The band of the bend of OH bonded to B and Hf (the higher in wavenumber of 2 such; one mode per cell) at the reacting site after the step B-O-H* + HfCl4 → B-O-HfCl3* + HCl (earlier: BCl3 binds at O-H and loses Cl as HCl, then H2O replaces the grafted group's Cl with OH, releasing HCl (twice)) on α-cristobalite SiO2(101) with 4.9 single silanols per nm² (1.6 nm² cell) was studied in r2SCAN+rVV10 (remark: such values missed their lab check in r2SCAN+rVV10; the product may have lower forms), where its harmonic frequency equals 986 cm⁻¹.
Within rev-vdW-DF2, the band of the in-plane vibration of H bonded to three Mo (the lower in wavenumber of 2 such; one mode per cell) at the reacting site after the step NH3 → NH2* + H* (NH3 dissociates at a bond to H) on Mo(110), with half a layer of O in threefold hollows (2×1) (1.1 nm² cell) (remark: such values missed their lab check in r2SCAN+rVV10; the product may have lower forms) is found to have a harmonic frequency of 701 cm⁻¹.
Within rev-vdW-DF2, the band of the rock of CH3 bonded to N (the 2nd highest in wavenumber of 3 such; 3 modes per cell) at the reacting site after the step O-H* + Hf(NMe2)4 → O-Hf(NMe2)3* + HNMe2 on MgO(111) bearing 13.1 bridging OH per nm² (simulation cell of 0.9 nm²) (remark: such values missed their lab check in r2SCAN+rVV10; the product may have lower forms) is found to have an intensity-weighted mean harmonic frequency of 1113 cm⁻¹.
The band of the Si-O stretch of O bonded to two Hf and Si (mixed with the skeletal bend at Si bonded to three C and O; one mode per cell) at the reacting site after the step SiMe3Cl → SiMe3* + Cl* on bare (1̄11) surface of monoclinic HfO₂ (simulation cell of 1.3 nm²) was studied in PBEsol (remark: such values missed their lab check in r2SCAN+rVV10; the product may have lower forms), where its harmonic frequency equals 847 cm⁻¹.
Within r2SCAN+rVV10, the band of the symmetric N-H stretch of weakly hydrogen-bonded NH2 bonded to Si (4 modes per cell) at the reacting site before the step Ru(chd)(CO)3 → Ru(chd)(CO)2* + CO (chd = 1,3-cyclohexadiene) on β-Si₃N₄(0001) (NH₂: 6.0 nm⁻², NH: 6.0 nm⁻²) (simulation cell of 1.5 nm²) (remark: such values missed their lab check in r2SCAN+rVV10) is found to have an intensity-weighted mean harmonic frequency of 3498 cm⁻¹ and a harmonic wavenumber after deuteration (H → D) of 2529 cm⁻¹.
Within PBEsol, the band of the torsion of OH bonded to Ga (one mode per cell) at the reacting site before the step O-H* + MoO2Cl2 → O-MoO2Cl* + HCl on amorphous InGaZnO4 with 6.9 OH per nm² (1.2 nm² cell) (remark: such values missed their lab check in r2SCAN+rVV10; one small patch, and a learned potential made the glass) is found to have a harmonic frequency of 576 cm⁻¹.
Within PBEsol, the band of the wag of SiH2 bonded to C and Ge (mixed with the rock of CH3 bonded to Si; Si-C stretch of CH3 bonded to Si; one mode per cell) at the reacting site after the step SiH3CH3(g) → SiH2CH3* + H* (at the two atoms of one dimer (bare Si and bare Ge)) on clean Si(001)-2×1 (2.4 nm² cell) (remark: the product may have lower forms) is found to have a harmonic frequency of 636 cm⁻¹.
The band of the in-plane vibration of H bonded to three Ru (the higher in wavenumber of 2 such; one mode per cell) at the reacting site after the step OMe* → H2C=O* + H* (earlier: OMe is adsorbed alone) on bare Ru(0001) surface (simulation cell of 1.0 nm²) was studied in PBEsol (remark: such values missed their lab check in r2SCAN+rVV10; the product may have lower forms), where its harmonic frequency equals 872 cm⁻¹.
Within RPBE, a C_{Ge}-S_{Ge} pair in Ge (at the measured lattice, charge +1, C3v symmetry, local vibrational mode: the 2nd highest of 2) is found to have a harmonic mode frequency ω (64-site supercell, Brillouin zone sampled at one point) of 297 cm⁻¹.
The band of the symmetric N-C stretch of CH3 bonded to N (mixed with the motion of the slab's own bonds; 4 modes per cell) at the reacting site after the step C-H* + Hf(NMe2)4 → C-Hf(NMe2)3* + HNMe2 on diamond(111) with 1 ML of H (one on each surface C atom) (simulation cell of 0.9 nm²) was studied in r2SCAN+rVV10 (remark: the product may have lower forms; less sure, as it couples to atoms that were held), where its intensity-weighted mean harmonic frequency equals 966 cm⁻¹ and its harmonic wavenumber after deuteration (H → D) equals 852 cm⁻¹.
Within r2SCAN+rVV10, the band of the Hf-Cl stretch of Cl bonded to Hf (one mode per cell) at the reacting site before the step O-H* + (O)2HfCl2* → (O)3HfCl* + HCl (earlier: HfCl4 binds at O-H and loses Cl as HCl, then the grafted group loses Cl as HCl to another O-H) on (0001)-oriented α-Al₂O₃ with a hydroxylated surface (15.3 bridging OH sites/nm²) (simulation cell of 1.4 nm²) (remark: such values missed their lab check in r2SCAN+rVV10; less sure, as it couples to atoms that were held) is found to have a harmonic frequency of 329 cm⁻¹ and a harmonic wavenumber after deuteration (H → D) of 328 cm⁻¹.
A Ga_{Al}-Si_{Al} pair in AlN (charge -1, Cs symmetry, local vibrational mode: the only one, mainly a stretch of N-Si) was studied in PBEsol at r2SCAN's lattice, where its harmonic mode frequency ω (72-site supercell, Brillouin zone sampled at one point) equals 948 cm⁻¹.
Within RPBE at r2SCAN's lattice, a Fe_{Ga}-Mg_{Ga} pair in GaN (charge -1, Cs symmetry, local vibrational mode: the 3rd highest of 3, in a phonon gap) (remark: its lab check passed, but had no case like this) is found to have a harmonic vibrational frequency of 356 cm⁻¹.